DFT results

CoPSe [P213] | LDA+U (remark: doubtful) | static ε_r: 25.0
CdNaKTe2 [I-4m2] | r²SCAN | static ε_r: 15.9
Be4SO3 [P-43m] | r²SCAN | static ε_r: 9.3
MgHgZn2Se4 [P-4m2] | PBEsol (remark: doubtful) | static ε_r: 12.6
Zn5Se4Te [Imm2] | r²SCAN | static ε_r: 9.8
BaZrN2O8 [P-3m1] | PBEsol | static ε_r: 16.9
Sn3GeS8 [P1] | r²SCAN | static ε_r: 8.7
BaKBO3 [C2/m] | r²SCAN | static ε_r: 12.1
GaAsO4 [Cmmm] | PBEsol (remark: doubtful) | static ε_r: 16.5
BaGeAs2O8 [C2/m], (001) plane strained biaxially by -3%, remaining dimensions unchanged | PBEsol | static ε_r: 10.3
Zn3CdSTe3 [R3m] | r2SCAN+D3(BJ)-ATM | static ε_r: 10.4
Be6S5O [P31m], (0001) in-plane biaxial strain of -0.8% | r2SCAN+D3(BJ) | static ε_r: 7.5
LuNaO2 [P63/mmc], +2% strain along [1-100], no Poisson relaxation | PBEsol | static ε_r: 16.0
Mg3CaSe4 [Cm], at a pressure of 2 GPa | PBEsol | static ε_r: 10.4
Sc2B2O4SeS [Cm] | r²SCAN | static ε_r: 14.4
Ba5SrO2S4 [C2/m] | PBEsol | static ε_r: 34.4
BiScO3 [Cc], (100) in-plane biaxial strain of +1.5% | r²SCAN | static ε_r: 34.3
GeZrSnO6 [Cm] | PBEsol | static ε_r: 17.0
CaP2N4 [Cc] | PBEsol | static ε_r: 11.8
GaInSTe2 [Cc], (001) in-plane biaxial strain of -0.5% | r²SCAN | static ε_r: 11.5
WCs3O3F3 [R3] | r2SCAN+D3(BJ) | static ε_r: 8.1
ZnGeTeO6 [P312] | r²SCAN | static ε_r: 12.7
Cs4ZnP2 [R-3m], -0.8% biaxial strain in the (0001) plane | PBEsol | static ε_r: 9.4
RuTaAs [F-43m] | LDA (remark: doubtful) | static ε_r: 30.9
ZrSrF6 [P312] | r²SCAN | static ε_r: 6.5
AuRbS2 [P4/mbm] | PBEsol | static ε_r: 9.1
Zn3PbS4 [P-43m] | PBEsol | static ε_r: 11.0
AgNa2LiI4 [I-42m] | r²SCAN | static ε_r: 4.7
CsSeO4 [P-1] | PBEsol | static ε_r: 6.5
MgCa3C6 [Pm] | r²SCAN | static ε_r: 11.6
MgCs2I4 [I4/mmm] | r2SCAN+D3(BJ)-ATM | static ε_r: 7.7
K4SnGeSe2Te2 [Pm] | r²SCAN | static ε_r: 13.3